Computed values

With PBE+D3, we obtain for Sn₃S₄Te₂ (P3m1, trigonal) a mean atomic volume of 26 A^3/atom.

Calculations on HfTiO4 (I-4m2) with DFT (PBE) yield a mean atomic volume of 13 A^3/atom.

Calculations on HfSn₃O₈ (P2/m, monoclinic) with MACE-MPA-0 (machine-learned potential) yield a mean atomic volume of 13 A^3/atom.

With r2SCAN meta-GGA, we obtain for Ta₈B₃C (P422, tetragonal) a mean atomic volume of 13 A^3/atom.